DFT results

Formula  Space group  System  Functional  Remark  Result
orthorhombic PdCs$_2$Te$_2$  Pbam  -  r²SCAN+rVV10  -  computed minimum direct band gap 1.28 eV
monoclinic ZrTm$_2$O$_5$  C2/m  -  r²SCAN0  -  high-frequency dielectric constant ε$_∞$ 3.28; frequency of the lowest Γ-point optical mode 87 cm⁻¹; maximum zone-center phonon frequency with LO-TO splitting 834 cm⁻¹
hexagonal NiLa$_2$P$_2$(10$\bar{1}$4)  P6$_3$/mmc  spin-paired calculation  DFT (r2SCAN)  -  E$_{vac}$ − E$_F$ 3.10 eV
monoclinic Pt$_7$NiSi$_8$  Pm  -  DFT (r2SCAN)  -  ΔE$_f$ -0.66 eV per atom
tetragonal triiron tetraoxide  P4$_1$  -  r²SCAN+U with independent particles and r²SCAN+U's gap  -  spread in the absorption edge across light polarizations 0.04 eV; high-frequency dielectric constant ε$_∞$ in the independent-particle approximation 6.21; α at λ = 589 nm 0.09 per μm; photovoltaic efficiency limit for an absorber thickness of 30 nm 7.4 %
tetragonal Ga$_2$Te(112)  P4$_2$/ncm  -  DFT (r2SCAN)  -  surface energy 0.57 J/m^2
rhombohedral Bi$_4$Te$_3$S$_3$  R3m  -  BSE on r²SCAN  -  sulfur K-edge XANES linear dichroic signal 0.06 Mb; E$_{CBM}$ − E$_{peak}$ for the first S K-edge XANES peak (BSE) -1.9 eV
GaCrF6  P312  -  r²SCAN+U  -  modulus of rigidity 57 GPa; Young's modulus (Y) 141 GPa
cubic Ac$_3$Sb$_2$S$_2$  I2$_1$3  -  r²SCAN, from the Fermi surface  -  average plasma frequency 2.18 eV
InAl3As4  Pmn21  -  r²SCAN+rVV10  -  lattice thermal conductivity along the most conductive direction at 300 K (BTE, r2SCAN) 25.51 W/mK
half-Heusler MgLiSb(211)  -  -  r²SCAN+rVV10  -  surface energy 0.81 J/m^2
trigonal Cd$_2$CaSb$_2$  P$\bar{3}$m1  -  r²SCAN+rVV10  -  crystal density 5.94 g/cm3; formation energy ΔE$_{cp}$ relative to the most competing phases -56 meV/atom; atomization energy per atom 2.67 eV per atom
Zn11SiSb10  P1  -  DFT (r2SCAN)  -  ΔE$_f$ -0.03 eV per atom
monoclinic Sr$_2$Te$_7$O$_{16}$(110)  C2  -  DFT (r2SCAN)  -  surface energy 0.46 J/m^2
monoclinic V$_2$TiCr$_2$O$_{10}$  P2$_1$/c  temperature: 300  r²SCAN+U  without scattering by spins  maximum directional κ$_L$ at 300 K from the r2SCAN+U phonon Boltzmann transport equation 14.87 W/mK; average lattice thermal conductivity of the isotopically pure crystal at 300 K (BTE, r2SCAN+U) 12.46 W/mK; r2SCAN+U phonon thermal conductivity in the a direction at 300 K from Boltzmann transport theory 14.87 W/mK; b-axis κ$_L$ at 300 K from the phonon BTE with r2SCAN+U 13.98 W/mK; phonon thermal conductivity in the c direction at 300 K from the BTE with r2SCAN+U force constants 8.54 W/mK
hexagonal InGaO3  P63/mmc  (10-10) surface  DFT (r2SCAN)  -  surface energy 1.16 J/m^2